Calculated properties

rock salt SnSe (Fm-3m); DFT (r2SCAN); lattice parameter a 6.000 Å; vs experiment: a = 6.02 Å (halite, 298 K)
MoTa3As3P (Cm); r2SCAN+SOC; density of states within about 0.2 eV of the Fermi energy 0.367 states/eV per atom
Hg2Mg3STe4 (Cm); r2SCANh; calculated band gap 0.46 eV
MoNb2Zr3N6 (P-6m2), neutral Mo on the Zr site (MoZr) (site 2 of 2), 48 atoms per supercell, pure elements as reference; DFT (r2SCAN); E_f 2.29 eV
SrZrPt2, (110) film, about 10 Å thick (on the ordered crystal's own axes), with Ba for the outermost Sr; DFT (r2SCAN); work function 2.59 eV
VCaAs2O8 (C2/m), (100)-oriented surface, 8.0 Å thick film; DFT (r2SCAN); electron affinity (EA) 6.51 eV
SnTi3Zr4O16 (Pmm2); rigid-ion Morse (force field); θD from the mean sound velocity 680.9 K
Ga3InBP5 (R3m), (11-20)-oriented surface, 5.7 Å thick film; DFT-PBEsol (remark: doubtful: the cells may differ in a second way, such as a distortion that only some of them made, so their differences needn't come from the stated change); surface energy σ 0.63 J m⁻²